Calculated properties

[r2SCAN] L12 Ti3Al: abs(P(EF)) = 0.00 %